ωB97X-D3(BJ) run on gaseous Mn(iPr-amd), name: (N,N'-diisopropylacetamidinato)manganese finished: shortest distance from the central manganese atom to a ligand nitrogen atom = 2.119 angstrom, center-to-ligand d_max(Mn–N) = 2.124 angstrom, θ(N–Mn–N) = 63 degrees
ωB97X-D3(BJ) run on gaseous Mn(iPr-amd)⁻, sextet, anion of: (N,N'-diisopropylacetamidinato)manganese finished: shortest distance from the central manganese atom to a ligand nitrogen atom = 2.241 angstrom, center-to-ligand d_max(Mn–N) = 2.258 angstrom, θ(N–Mn–N) = 59 degrees